Simulation summary

Within MACE-MPA-0 (machine-learned potential), Cu2ScAlO4 (space group C2/m) is found to have a ΔHf of -2.30 eV atom⁻¹.
NaLiZr4O8 (space group F-43m) was studied in AM05, where its average DOS within approximately ±0.4 eV of the Fermi level equals 0.262 states/eV per atom.